Computed values

We ran DFT-r2SCAN on Pb2AlNbO6 (space group Pmm2, #25) and found that its computed minimum direct energy gap is 1.961 eV.
We ran DFT-PBEsol on rock-salt VC and found that its density of states at the Fermi energy is 0.554 states/eV per atom and its mean Fermi speed is 4.758 10⁵ m/s.
When rhombohedral AlF3 (under +0.75% shear between [1-100] and [11-20]) is calculated with optB88-vdW, the computed minimum direct energy gap is 7.849 eV. As measured, unstrained AlF3 (R-3c) has a band gap of 11.0 eV (approximate value).
When Li2AgNbO4 (space group P-6m2, #187) (at 4 gigapascals) is calculated with DFT-PBE, the electronic DOS in a window of about ±0.2 eV centered on the Fermi energy is 0.199 states/eV per atom.
When InAlO3 (space group Imma) (-2% biaxial strain in the (010) plane) is calculated with CHGNet 0.3.0+D3(BJ) (machine-learned potential), the E(ε) − E(0) is 10.60 meV atom⁻¹ and the mean in-plane stress (negative in compression) is -8.658 GPa.
We ran DFT-PBEsol on RhAgCu (space group P3m1, #156) and found that its electronic DOS in a window of about ±0.2 eV centered on the Fermi energy is 0.879 states/eV per atom.
We ran MACE-MPA-0 (machine-learned potential) on Ag3CuI4 (space group P-43m, #215) (biaxially strained by +2.4% in the (110) plane, cell otherwise fixed) and found that its E(ε) − E(0) is 7.401 meV atom⁻¹ and its mean in-plane stress (negative in compression) is 1.359 GPa.
When MgSiSb2 (space group Pna2_1, #33) is calculated with DFT-PBEsol, the atomic volume is 30.1 Å3/atom.
When MoNi2Sn (space group Fm-3m, #225) is calculated with DFT-PBEsol, the electronic DOS in a window of about ±0.2 eV centered on the Fermi energy is 1.102 states/eV per atom, the mean Fermi speed is 2.287 10⁵ m/s, the spin polarization near EF is 33.92 % and the largest local magnetic moment (spin contribution) is 0.746 Bohr magnetons.
When Hf2TiS6 (space group P-3m1, #164) (keeping the Hf2TiSe6 lattice) is calculated with r²SCAN+D3(BJ), the average nearest-neighbour interatomic distance is 2.532 Å and the avg. NN distance at the S site (3 neighbors) is 2.532 Å.
We ran DFT-PBE on AgLiTaNbO6 (space group R3, #146) (keeping the NaLiTaNbO6 lattice) and found that its computed bandgap is 2.04 eV.
We ran DFT (LDA) on B2S3 (space group R-3c) and found that its CBM effective mass is 0.30 m_e.